DFT results

Task: estimate the LDA result for polar orthorhombic (Pca21) ZrO2 with La on 12.5% of the cation sites and compensating vacancies on 3.12% of the O sites, with the dopants filling adjacent cation planes in turn, normal to the polar phase's b axis (stress-free, Zr28La4O62 cell) (remark: not checked against measurements).
Answer: B_H 198 GPa and G_H 78 GPa